Crystal, Symmetry, Case, Method, Remark, Result
MnHgS2, "P3m1, no. 156", -, r²SCAN, not the ground state, largest single-site spin moment (m_max) 4.245 μ_B
RbAuO2, "Cmcm, no. 63", -, PBEsol, -, calculated band gap 1.56 eV
Hf2ZrSnO8, "P1, no. 1", +1.6% strain applied along the [001] axis, r²SCAN, doubtful, direction-averaged hole mass m_h (harmonic mean) 2.241 mₑ
Hf2ZrCN2, "C2, no. 5", ordered C2 structure, PBEsol, -, N(E) within ~0.4 eV of E_F 0.268 states/eV per atom